DFT results

We ran r2SCAN+D3(BJ) on rhombohedral Ag1 Br1 Ca1 Se1 (R-3m, no. 166) (at the lattice parameters of CaAgSeI) (remark: without LO-TO splitting) and found that its maximum zone-center phonon frequency (no LO-TO splitting) is 236 1/cm. When tetragonal ordered GaP0.25As0.75 (I-42m, no. 121) is calculated with PET-OMAD-S (machine-learned potential) (remark: without LO-TO splitting), the maximum zone-center phonon frequency (no LO-TO splitting) is 344 1/cm. We ran DFT-PBEsol on tetragonal Ag1 C1 Sc1 Y2 (P4/mmm, no. 123) (remark: without LO-TO splitting) and found that its maximum zone-center phonon frequency (no LO-TO splitting) is 444 1/cm. We ran MACE-MPA-0 (machine-learned potential) on hexagonal Fe1 Mn5 (P-62m, no. 189) (remark: without LO-TO splitting) and found that its maximum zone-center phonon frequency (no LO-TO splitting) is 225 1/cm. When tetragonal N2 S1 Ti2 (I4/mmm, no. 139) is calculated with DFT-PBEsol (remark: without LO-TO splitting), the maximum zone-center phonon frequency (no LO-TO splitting) is 652 1/cm. We ran r2SCAN+rVV10 on trigonal ordered MoS0.75Se0.25Te (P3m1, no. 156) (remark: without LO-TO splitting) and found that its maximum zone-center phonon frequency (no LO-TO splitting) is 434 1/cm. We ran DFT-r2SCAN on rhombohedral Mg1 Sn1 Te2 (R-3m, no. 166) (external pressure of 0.5 GPa) (remark: without LO-TO splitting) and found that its maximum zone-center phonon frequency (no LO-TO splitting) is 252 1/cm. When cubic ordered Mg0.25Hg0.75Te (P-43m, no. 215) is calculated with DFT-PBEsol (remark: without LO-TO splitting), the maximum zone-center phonon frequency (no LO-TO splitting) is 241 1/cm.